Simulation summary

According to a dielectric-dependent hybrid+SOC, β-Ga2O3/β-AlIn0.5Ga0.5O3 on β-In0.25Ga1.75O3(010) (remark: this method failed a lab check: barrier for holes) has a hole barrier from the first layer into the second of 0.071 eV. According to r²SCAN, palladium in contact with cadmium sulfide (0001) has an interface energy of 0.61 J/m². At the a dielectric-dependent hybrid+SOC level, the La0.5Bi0.5ScO3/lead metastannate heterojunction, coherently strained to (001)-oriented La0.5Bi0.5ScO3 shows a hole barrier from the first layer into the second of 0.114 eV, a calculated first layer's gap of 3.841 eV and a calculated second layer's gap of 3.020 eV. At the r2SCAN+rVV10 level, Zn(0001) on ZnO(10−10) (wurtzite structure) (remark: this method failed a lab check: a work of adhesion's change between two substrates) shows a work of separation of 1.13 J/m², a work of adhesion (at most twice the metal's surface energy) of 1.13 J/m² and a contact angle of 15 degrees. According to r2SCAN+rVV10, magnesium germanium nitride (100) covered by Ba2ZrS4(001) has a work of separation of 1.41 J/m², a shortest distance across of 2.37 Å and an interface dipole of -1.48 eV. At the r2SCAN+rVV10 level, zirconium triselenide (001) covered by calcium manganite (001) shows a work of separation of 0.42 J/m², a shortest distance across of 3.28 Å and an interface dipole of 0.29 eV. At the r2SCAN+rVV10 level, yttrium orthoaluminate (100) covered by LuMg(110) (remark: this method failed a lab check: work of separation) shows a work of separation of 2.39 J/m². At the r2SCAN+rVV10 level, the germanium(110)/silicon(110) interface, coincidence cell 3 shows a valence offset (film less substrate) of 0.75 eV. As measured, the interface of Si with Ge has a valence band offset of 0.74 eV (Ge's edge is the higher, (100) face, pseudomorphic, strained Ge on Si substrate; derived using calculated deformation potentials, core-level photoemission). According to r²SCAN, PtGa2 in contact with aluminum nitride (000-1) has an interface energy of 1.94 J/m². According to r2SCAN+rVV10 with HSE06 band edges, the RbLuO2(10-14)/Sr2ZnN2(110) interface has a valence offset (film less substrate) of -1.95 eV and a conduction offset (film less substrate) of 1.60 eV. At the r2SCAN+rVV10 with HSE06 band edges level, pentatitanium trisilicide (10-10) on top of InGaAs2(100) [zincblende (110)] (remark: this method failed a lab check: a barrier's change between two metals on one substrate) shows an electron barrier of 0.06 eV and a hole barrier of 0.50 eV. According to r2SCAN+rVV10, hexagonal zinc sulfide (0001)A [4H polytype] covered by TiW(111) [bcc (111)] has a shortest distance across of 2.34 Å and an interface dipole of -1.33 eV. According to r2SCAN+rVV10 with HSE06 band edges, the mercuric fluoride (100)/calcium selenide (100) interface has a valence offset (film less substrate) of -2.10 eV and a conduction offset (film less substrate) of -2.46 eV. According to r2SCAN+rVV10, aluminum nitride (11-20) covered by calcium peroxide (001) has a work of separation of 1.14 J/m², a shortest distance across of 1.55 Å and an interface dipole of -1.20 eV. At the r2SCAN+rVV10 level, trigonal silica(10-10) covered by c-BN(110) shows a shortest distance across of 1.42 Å and an interface dipole of -1.57 eV. At the r2SCAN+rVV10 with HSE06 band edges level, Rh(111) on LiF(110) (rock salt structure) shows an electron barrier of 6.27 eV. At the r2SCAN+rVV10 with HSE06 band edges level, holmium arsenide (100) on top of AlGa3N4(010) [wurtzite (11-20)] (remark: this method failed a lab check: a barrier's change between two metals on one substrate; 4f levels left out) shows an electron barrier of 1.47 eV and a hole barrier of 2.26 eV. At the r2SCAN+rVV10 level, tantalum pentoxide (100) covered by silver subfluoride (10-10) (remark: this method failed a lab check: work of separation) shows a work of separation of 1.28 J/m². At the r²SCAN level, a-ZrO2 with a crystalline ScTiN2 overlayer (remark: a learned potential made the glass) shows a work function of the parted electrode of 2.222 eV and a unrelaxed work of separation of 1.973 J/m². According to r2SCAN+rVV10 with HSE06 band edges, the tin monosulfide monolayer/palladium(111) interface (remark: this method failed a lab check: a barrier's change between two contacts, against spectra) has an electron barrier of 0.964 eV and a hole barrier of 1.174 eV. According to r2SCAN+rVV10, iron(111) covered by zirconium pentatelluride (010) has a work of separation of 1.86 J/m², a shortest distance across of 2.53 Å and a contact potential of 0.75 eV. At the r2SCAN+rVV10 level, perovskite calcium stannate (010) covered by Ti3AlC(110) (remark: this method failed a lab check: work of separation) shows a work of separation of 4.55 J/m². At the r2SCAN+rVV10 level, P-3m1 Ca(OH)2(0001) on Im-3m Fe(111) (remark: an idealized interface; this method failed its lab check) shows an inverse interface capacitance with frozen ions of -1.9 m²/F and an added equivalent oxide thickness with frozen ions of -0.7 Å. According to r2SCAN+rVV10, magnesium fluoride (110) covered by gadolinium indate (10-10) has a work of separation of 1.02 J/m², a shortest distance across of 2.04 Å and an interface dipole of -1.77 eV.